First-principles data

## rhombohedral palladium zinc silicide Pd₃Zn₃Si [R-3m]
r2SCAN meta-GGA results
average net Bader charge per Pd atom: -0.59 e
average net Bader charge per Zn atom: 0.47 e
average net Bader charge per Si atom: 0.35 e

## hexagonal gallium tantalum selenide GaTaSe₂ [P-6m2]
r2SCAN meta-GGA results
average net Bader charge per Ga atom: 0.27 e
average net Bader charge per Ta atom: 1.52 e
average net Bader charge per Se atom: -0.90 e

## triclinic LiSrP₃O₉ [P-1]
r2SCAN meta-GGA results
average net Bader charge per Li atom: 0.92 e
average net Bader charge per Sr atom: 1.72 e
average net Bader charge per P atom: 3.87 e
average net Bader charge per O atom: -1.58 e

## monoclinic yttrium tungsten carbide Y₂W₂C₃ [C2/m]
r2SCAN meta-GGA results
average net Bader charge per Y atom: 1.73 e
average net Bader charge per W atom: 0.96 e
average net Bader charge per C atom: -1.79 e

## rhombohedral ZnAl₄ intermetallic [R-3m]
r2SCAN meta-GGA results
average net Bader charge per Zn atom: -0.41 e
average net Bader charge per Al atom: 0.10 e

## ScHf2Zr [R3m]
r2SCAN meta-GGA results
average net Bader charge per Hf atom: -0.66 e
average net Bader charge per Zr atom: 0.42 e

## monoclinic ThIBr₃ [C2/m]
r²SCAN+rVV10 results
average net Bader charge per Th atom: 2.40 e
average net Bader charge per I atom: -0.56 e
average net Bader charge per Br atom: -0.61 e

## orthorhombic Mg₇SiN₆ [Ibam]
r2SCAN meta-GGA results
average net Bader charge per Mg atom: 1.68 e
average net Bader charge per Si atom: 3.13 e
average net Bader charge per N atom: -2.49 e

## GeS [Fddd]
r2SCAN meta-GGA results
average net Bader charge per Ge atom: 0.90 e
average net Bader charge per S atom: -0.90 e

## C10H16N6O6 [P21/c]
r²SCAN+rVV10 results
average net Bader charge per C atom: 0.46 e
average net Bader charge per H atom: 0.16 e
average net Bader charge per O atom: -0.58 e
average net Bader charge per N atom: -0.61 e

## tetragonal Hf₂Pd₉Ag intermetallic [P4/mmm]
r2SCAN meta-GGA results
average net Bader charge per Hf atom: 1.86 e
average net Bader charge per Pd atom: -0.42 e
average net Bader charge per Ag atom: 0.10 e

## monoclinic Rb₂TiPoSe₂ [C2/m]
r²SCAN+rVV10 results
average net Bader charge per Rb atom: 0.81 e
average net Bader charge per Ti atom: 1.59 e
average net Bader charge per Po atom: -0.98 e
average net Bader charge per Se atom: -1.11 e